Computed values

DFT-PBEsol predicts that AuAgIn [F-43m] has an energy of formation of -0.06 eV per atom. MACE-MPA-0 (machine-learned potential) predicts that monoclinic Zr3Si3N8 [Pm] has an energy of formation of -1.09 eV per atom. vdW-DF-cx gives tetragonal LaYSc2O6 [I-42m] (remark: doubtful: it includes the strain energy of another functional's geometry) an energy of formation of -3.74 eV per atom. r²SCAN+rVV10 gives monoclinic ordered SnS1.5Se0.5 [Cm] (remark: doubtful: it includes the strain energy of another functional's geometry) an energy of formation of -0.54 eV per atom. PET-MAD-S 1.6 (machine-learned potential) predicts that monoclinic CuAu2 [C2/c] has an energy of formation of 0.00 eV per atom. DFT-PBE gives tetragonal MgZn2S2Se [I-4m2] an energy of formation of -0.98 eV per atom. MACE-MPA-0 (machine-learned potential) predicts that monoclinic Ga4Al2P3Sb2As [Cm] has an energy of formation of -0.34 eV per atom. DFT-PBE predicts that In4Ga4As3P5 [Amm2] has an energy of formation of -0.30 eV per atom. DFT-PBEsol predicts that monoclinic Au3CuSn4 [C2/m] has an energy of formation of -0.18 eV per atom. DFT-PBEsol gives monoclinic MnFe2Ni3 [P2/m] an energy of formation of -0.01 eV per atom. MACE-MPA-0 (machine-learned potential) predicts that cubic ordered Sn0.25Si0.75C [P-43m] has an energy of formation of 0.06 eV per atom. PET-OMat-S (machine-learned potential) gives orthorhombic AuIn2Sn2 [Aea2] an energy of formation of -0.12 eV per atom.